Calculated properties

compound; system; functional; remark; result
monoclinic HfO2; osmium incorporated on the hafnium sublattice, charge -3, spin 1/2, about C1 symmetry, nucleus: Os with 4 O at 1.97 to 2.09 Å and 1 Hf at 2.62 Å, part of the defect and with the most spin; DFT-HSE06; this charge is never the stable one; "local spin population from Voronoi analysis 0.894 electrons; s-orbital spin population in the atom's PAW sphere 0.055 electrons; integrated p spin density inside the atomic PAW sphere 0.005 electrons; d-orbital spin population in the atom's PAW sphere 0.857 electrons; atomic f spin population ρf (PAW sphere) -0.004 electrons"
amorphous In-Zn oxide (In:Zn = 1:1); "O atom (bonded to 1 In and 2 Zn; to 2 In and 2 Zn without the defect; 2.84 Å from the defect) at an O vacancy with one H 3.4 Å away (charge -1; as H on metal; the missing O was bonded to 3 In and 1 Zn; the metals nearest to the vacant site are Zn at 1.6 Å, In at 1.9 Å, In at 1.9 Å, In at 2.8 Å and In at 3.4 Å)"; DFT-r2SCAN; "such values missed their lab check; a learned potential made the glass; it may ionize in a larger cell; metals trap two of the electrons, and in HSE06 such forms are almost never as stable as charge +1"; "nuclear quadrupole coupling constant C_Q of ¹⁷O 5.30 MHz; EFG asymmetry parameter η 0.12"
gaseous Si(CH2tBu)F3; name: trifluoro(neopentyl)silane; binary-encounter-Bethe (BEB) theory on G0W0 levels//ωB97X-D3(BJ); not checked against measurements; "total cross section for ionization by electron impact at 100 eV 19.1 Å²; total cross section for ionization by electron impact at 200 eV 15.9 Å²; total cross section for ionization by electron impact at 500 eV 9.68 Å²; total cross section for ionization by electron impact at 1000 eV 5.97 Å²"
(101)-oriented α-cristobalite SiO2 with 4.9 × 10¹⁴ surface NH2 groups/cm²; "Si atom (in Cl5Si2; bonded to 2 Cl and Si, and to N of the surface) of the adsorbed product of the step N-H* + Si2Cl6 → N-Si(SiCl3)Cl2* + HCl (SiCl3 = trichlorosilyl), coverage 0.61 per nm²"; r2SCAN ΔSCF on r2SCAN+rVV10 geometries; "not checked against measurements; one of several forms of this termination; the surface is metastable, as it has a lower form; the product may have lower forms"; "Si 2p3/2 CLS vs. the Si site with 3 Cl and one Si as bonded neighbors in gas-phase Si2Cl6 -2.11 eV; initial-state Si 2p3/2 CLS vs. Si with 3 Cl and one Si as nearest neighbors in Si2Cl6 vapor -1.50 eV; Si 2p3/2 final-state shift vs. Si with 3 Cl and one Si as nearest neighbors in Si2Cl6 vapor -0.61 eV"